Calculated properties

CeNi2Ge2(100) surface (space group I4/mmm, No. 139), 4.1 Å film
functional: GGA-PBEsol
surface energy: 1.53 J/m²

SiO2 (space group I-4), (110) surface, 18.8 Å film
functional: BKS (force field)
remark: doubtful
surface energy: 2.47 J/m²
observed: SiO2 (amorphous, fused silica): mean surface energy = 0.3 J/m² (approximate, solid-vapour)

elemental ruthenium (Ru) (space group Fm-3m, No. 225), (001) slab, 15.1 Å film
functional: PET-OMAD-S (machine-learned potential)
surface energy: 3.24 J/m²

NiAs-type NiBi (space group P63/mmc), (10-10) surface, 14.5 Å film
functional: LDA
surface energy: 1.09 J/m²

CdHgTe2(11-20) surface (space group R3m, No. 160), 9.4 Å film
functional: rSCAN
remark: doubtful: it includes the strain energy of another functional's geometry
surface energy: 0.20 J/m²

zincblende boron monophosphide(110) surface (space group F-43m, No. 216), 11.3 Å film
functional: SCAN
remark: doubtful: it includes the strain energy of another functional's geometry
surface energy: 2.15 J/m²

Cd2PI(11-20) surface (space group R3m, No. 160), 4.3 Å film
functional: CHGNet 0.3.0 (machine-learned potential)
surface energy: 0.18 J/m²

Ge3STe2(010) surface (space group Cm, No. 8), 6.1 Å film
functional: SevenNet-l3i5 (machine-learned potential)
surface energy: 0.28 J/m²

MgSiO3 (space group R3c), (11-20) surface, 9.8 Å film
functional: GGA-PBE
surface energy: 1.02 J/m²

antifluorite dilithium sulfide(111) surface, 13.1 Å film
functional: LDA
remark: doubtful: it includes the strain energy of another functional's geometry
surface energy: 0.45 J/m²

dicesium telluride (Cs2Te) (space group Pnma, No. 62), (001) slab, 11.4 Å film
functional: PET-OMAD-S (machine-learned potential)
surface energy: 0.16 J/m²

SrCd2P2 (space group P-3m1), (0001) surface, 22.0 Å film
functional: WC
remark: doubtful: it includes the strain energy of another functional's geometry
surface energy: 0.55 J/m²

YScInN3(010) surface (space group Imm2, No. 44), 7.0 Å film
functional: r²SCAN+rVV10
remark: doubtful: it includes the strain energy of another functional's geometry
surface energy: 1.31 J/m²

B1 magnesium monoxide(001) surface, 10.5 Å film
functional: GGA-PBEsol
surface energy: 1.02 J/m²
observed: surface energy = 1.15 J/m² (single crystal, (001) face, 298 K, in air, cleavage)

vacancy-ordered double perovskite Rb2WCl6(111) surface, 11.4 Å film
functional: r²SCAN+rVV10
remark: doubtful: it includes the strain energy of another functional's geometry
surface energy: 0.19 J/m²

AuCu2Sn(100) surface (space group Ama2, No. 40), 8.9 Å film
functional: GGA-PBE
surface energy: 0.73 J/m²

cubic boron nitride(110) surface, 5.1 Å film
functional: MACE-MPA-0 (machine-learned potential)
surface energy: 2.63 J/m²

wurtzite MgTe (space group P63mc), (10-10) surface, 11.9 Å film
functional: r²SCAN
remark: doubtful: it includes the strain energy of another functional's geometry
surface energy: 0.35 J/m²

PdNiSi (space group P-62m), (10-10) surface, 15.8 Å film
functional: MACE-MPA-0 (machine-learned potential)
surface energy: 1.66 J/m²

MgCdSSe (space group P3m1), (11-20) surface, 8.4 Å film
functional: GGA-PBE
surface energy: 0.33 J/m²

Sc3Al2N5 (space group Immm), (010) surface, 8.8 Å film
functional: WC
remark: doubtful: it includes the strain energy of another functional's geometry
surface energy: 1.31 J/m²

NbCd3(111) surface (space group Pm-3m, No. 221), 9.8 Å film
functional: PET-OMat-S (machine-learned potential)
surface energy: 1.25 J/m²

RuIrO4(010) surface (space group Cmmm, No. 65), 12.6 Å film
functional: GGA-PBEsol
surface energy: 1.51 J/m²

C54 titanium disilicide(010) surface, 8.2 Å film
functional: GGA-PBE
remark: doubtful: it includes the strain energy of another functional's geometry
surface energy: 1.89 J/m²